1. Li$_{2}$NbO$_{6}$Ta [R3, #146]: SCAN volume 11.2 Å³ per atom